Calculated properties

According to r²SCAN, Sr19SiO20 (P21) has a density ρ of 4.86 g/cm^3, an energy relative to competing phases of 87 meV/atom and an E_coh of 5.28 eV atom⁻¹.
According to PBEsol, LuBiO2 (R-3m) has a density ρ of 10.00 g/cm^3, an energy relative to competing phases of 93 meV/atom and a total DOS at the Fermi energy of 0.13 per eV per atom.
At the r²SCAN level, CaAl2SiC3 (P63mc) shows a density ρ of 3.11 g/cm^3, an energy relative to competing phases of 90 meV/atom and an E_coh of 5.50 eV atom⁻¹.
At the r²SCAN+rVV10 level, CsCl-type sodium hydride shows a density ρ of 1.62 g/cm^3, an energy relative to competing phases of 151 meV/atom and an E_coh of 1.89 eV atom⁻¹. In the lab, NaH (Fm-3m) shows a cohesive energy of 91.8 kcal/mol (298 K). In the lab, NaH (rock-salt, Fm-3m) shows a density of 1.396 g/cm³.
At the r²SCAN level, Nd3Si6N11 (P4bm) shows a density ρ of 5.08 g/cm^3 and an energy relative to competing phases of -48 meV/atom.
At the r²SCAN level, Ca2Ag3AuZr2O8 (P2) shows a density ρ of 6.11 g/cm^3 and an E_coh of 5.44 eV atom⁻¹.
At the r²SCAN level, Na2Sr4(O2)5 (C2/m) shows a density ρ of 3.73 g/cm^3, an energy relative to competing phases of 62 meV/atom and an E_coh of 4.17 eV atom⁻¹.
According to vdW-DF3-opt2, Sr6Pb12(OH)4S15I2 (C2/m) has a density ρ of 5.90 g/cm^3.
According to r²SCAN, BeSiB2 (P42/mmc) has a density ρ of 2.55 g/cm^3, an E_coh of 4.79 eV atom⁻¹ and a total DOS at the Fermi energy of 0.20 per eV per atom.
According to r²SCAN, zirconium pyroarsenate (P21) has a density ρ of 4.08 g/cm^3, an energy relative to competing phases of 12 meV/atom and an E_coh of 5.13 eV atom⁻¹.
According to r²SCAN, BaIrSi (Cmce) has a density ρ of 7.51 g/cm^3, an E_coh of 5.45 eV atom⁻¹ and a total DOS at the Fermi energy of 0.355 per eV per atom.
At the PBEsol level, KAu5 (P6/mmm) shows a density ρ of 13.64 g/cm^3, an energy relative to competing phases of -33 meV/atom and a total DOS at the Fermi energy of 0.22 per eV per atom.
At the r²SCAN level, cerium disulfide (P21/c) shows a density ρ of 5.02 g/cm^3, an E_coh of 5.35 eV atom⁻¹ and a total DOS at the Fermi energy of 0.029 per eV per atom. Measurements on CeS2 (cubic) find a density of 4.9 g/cm³. Measurements on CeS2 (phase not stated) find a cohesive energy of 385.25 kcal/mol.
At the r²SCAN level, orthorhombic lutetium tungstate shows a density ρ of 5.29 g/cm^3, an energy relative to competing phases of -5 meV/atom and an E_coh of 6.75 eV atom⁻¹.
At the r²SCAN+rVV10 level, NaSr3GaSbAsTe2 (P21/c) shows a density ρ of 4.67 g/cm^3, an energy relative to competing phases of 35 meV/atom and an E_coh of 3.62 eV atom⁻¹.
At the r²SCAN level, LuCuZnSe3 (R3m) shows a density ρ of 6.66 g/cm^3, an energy relative to competing phases of 18 meV/atom and an E_coh of 4.05 eV atom⁻¹.